| crystal | symmetry | functional | result |
|---|---|---|---|
| C₁₂H₉N₃O₂S | P1̄ | HSE06 | theoretical Eg (direct) 3.18 eV; theoretical energy gap including spin-orbit interaction 3.18 eV |
| Sr₂ZnO₂IBr | I4mm | r²SCAN shifted to the HSE06 gap + spin-orbit coupling | index of refraction at 589 nm for light polarized perpendicular to the c-axis 2.01; n (E ∥ c, λ = 589 nm) 2.05 |
| Pb₄MgTiNb₂O₁₂ | Pmm2 | r²SCAN | energy separation ΔE to the next valence band 0.25 eV |
| Ca₃Co(SeO₃)₄ | I4₁/a | r²SCAN+U | hydrostatic pressure coefficient of the energy gap -59.2 meV/GPa; theoretical volumetric deformation potential of the energy gap 3.03 eV; theoretical change in the smallest direct energy gap per unit volumetric strain 3.35 eV; relative change in magnetic moment per unit volumetric strain, (dM/M)/(dV/V) 0.00; incompressibility K 51.3 GPa |
| RbPuSbO₆ | Imma | r²SCAN | separation of the two highest valence bands in the VBM spin channel 0.60 eV |
| Fe₃Ni₁₂Cu | P4/mmm | r²SCAN | 3d-projected electron count per Fe site in the occupied bands 6.6; band center ε_3d − EF of occupied Fe states -3.72 eV; 3d-projected electron count per Ni site in the occupied bands 8.8; band center ε_3d − EF of occupied Ni states -2.36 eV; 3d-projected electron count per Cu site in the occupied bands 9.7; band center ε_3d − EF of occupied Cu states -3.06 eV |
| C₈H₁₀BaN₄O₈ | P1̄ | HSE06 | theoretical band gap 4.77 eV |
| Y₃Ga₄Al₇ | C2/m | r²SCAN | wavelength of the dip in R(λ) 480 nm; R at the reflectance dip 62 % |
| Np₂Se₅ | P4₂/nmc | r²SCAN | average atomic basin volume of neptunium from Bader analysis 19.9 Å³; average atomic basin volume of selenium from Bader analysis 25.0 Å³ |
| LiEu2Fe2N3 | C2/c | r²SCAN | ωp 0.65 eV; rms band velocity at the Fermi level 1.28 ×10⁵ m/s; ρ0λ product 164 ×10⁻¹⁶ Ω m²; minimum unscreened plasma frequency 0.46 eV; largest intraband plasma frequency 0.79 eV; electrical resistivity times electron mean free path (ρ·λ) for transport along the best axis 129 ×10⁻¹⁶ Ω m² |
| EuFe4Al8 | I4/mmm | r²SCAN | average atomic basin volume of europium from Bader analysis 17.7 Å³; average atomic basin volume of iron from Bader analysis 19.4 Å³; average atomic basin volume of aluminum from Bader analysis 12.4 Å³ |
| Ba₂UNpO₆ | C2/m | r²SCAN+U | hull distance 0.0 meV per atom; mass per unit volume 8.15 g/cm³ |
| RhIrPt₂ | P4mm | r²SCAN | reflectance at a wavelength of 450 nm 75 %; reflectance at a wavelength of 550 nm 77 %; reflectance at a wavelength of 633 nm 79 %; reflectance at a wavelength of 650 nm 79 % |
| LiScCoSb | F4̄3m | HSE06 | theoretical Eg (direct) 1.63 eV; theoretical energy gap including spin-orbit interaction 1.31 eV; theoretical lowest direct energy gap with spin–orbit effects 1.59 eV |
| Sr(OH)₂·H₂O | Pmc2₁ | GW (G₀W₀@r²SCAN) | theoretical band gap 7.91 eV |
| KPuF₄ | P4/mmm | r²SCAN shifted to the HSE06 gap | long-wavelength refractive index 1.51; clamped-ion dielectric permittivity ε(∞) 2.27; refractive index at 589 nm 1.52; long-wavelength Δn 0.035; Δn(589 nm) 0.038; Abbe number 81 |